DFT results

Sr2Ir2GaSn [P4mm] by PET-OMAD-S (machine-learned potential) => bulk modulus B 48 GPa
ordered Cd₂Ta₀.₅Nb₀.₅N₃ [C2] by PET-OMat-S (machine-learned potential) => bulk modulus B 117 GPa
In₂SbSe [P4/mmm] by PET-OMAD-S (machine-learned potential) => bulk modulus B 55 GPa
calcium zinc oxide Ca₄ZnO₅ [I4] by rigid-ion Morse (force field) => bulk modulus B 119 GPa
Al4Ga4P3As4Sb [Pm] by PBEsol => bulk modulus B 73 GPa
MoCo3Si4 [R3] by HSE06 => bulk modulus B 216 GPa
cesium metatantalate (CsTaO₃) [R-3] by MACE-MPA-0 (machine-learned potential) => bulk modulus B 48 GPa
BaAgGe3 [I4mm] by PBEsol => bulk modulus B 66 GPa
cobalt nickel tungsten arsenide CoNiW₂As₄ [P-3m1] by PBEsol => bulk modulus B 193 GPa
CsCl-type LaTl [Pm-3m] by PBEsol => bulk modulus B 55 GPa
Ta2Ni3Ir [R-3m] by SevenNet-l3i5 (machine-learned potential) => bulk modulus B 240 GPa
zinc blende copper monoxide by PBEsol => bulk modulus B 161 GPa
Sr₃Lu₂Ag₂O₅Se₂ [I4/mmm] by SevenNet-l3i5 (machine-learned potential) => bulk modulus B 77 GPa
copper silver mercury iodide CuAgHgI₄ [I-4] by GFN1-xTB (tight binding) => bulk modulus B 14 GPa
Sc4Hf2AlInC2 [I4/mmm] by HSE06 => bulk modulus B 123 GPa
Ca₃SeTe₂ [Immm] by rev-vdW-DF2 => bulk modulus B 44 GPa
CuAuAg₄ intermetallic [C2/m] by LDA => bulk modulus B 152 GPa
zinc silicon nitride (ZnSiN₂) [P3m1] by PBEsol => bulk modulus B 185 GPa
lithium cadmium iodide Li₂CdI₄ [Cmmm] by MACE-MPA-0 (machine-learned potential) => bulk modulus B 16 GPa
zirconium nickel copper silicide ZrNiCuSi₂ [I-4m2] by SevenNet-l3i5 (machine-learned potential) => bulk modulus B 161 GPa
ordered K₀.₅Rb₀.₅GaTe₂ [I422] by PBEsol => bulk modulus B 20 GPa
scandium monoselenide (ScSe) [P6₃/mmc] by r2SCAN => bulk modulus B 87 GPa
Li₂ZnSnSe₂Te₂ [C2] by PET-OMat-S (machine-learned potential) => bulk modulus B 30 GPa
TlCdInI₃Br₃ [P1] by PBEsol => bulk modulus B 16 GPa